1. Y2ScZrO5N (P-6m2): DFT-r2SCAN atomic volume 13.8 Å3/atom
2. FeIn2Te4 (Cm, monoclinic): DFT-r2SCAN shear modulus of elasticity 14 GPa, modulus of elasticity 34 GPa